Computed values

crystal  symmetry  system  method  remark  result
Nb3Rh7  P-1, #2  point defect N_i (q = 0), 30-atom simulation cell, Nb-rich chemical potentials  LDA  doubtful: it includes the strain energy of another functional's geometry  E_f -1.52 eV
SrAuIn  Pnma  (100) surface, 11.5 Å film  PBEsol  -  electronic density of states near the Fermi level (within about 0.2 eV) 0.608 states/eV per atom
ScIr2In  Fm-3m, #225  point defect V_In (q = 0), supercell size: 32 atoms, reference: pure elements  r2SCAN+SOC  -  E_f 3.51 eV
Sc2ZrN3  Immm, #71  (001) slab, 19.1 Å thick film  HSE12s  doubtful: it includes the strain energy of another functional's geometry  γ_surf 2.85 J/m²